Computed values

Task: estimate the r2SCAN+D3(BJ)-ATM result for Ag1 H6 Li1 Na1 Rh1 (space group F-43m, #216).
Answer: average high-frequency dielectric constant 5.091, isotropically averaged refractive index n(λ → ∞) 2.256 and ne − no 0.000

Q: What does GFN1-xTB (tight binding) give for Al2 In4 N1 P5 (space group Pm, #6)?
A: The compression modulus is 69 GPa.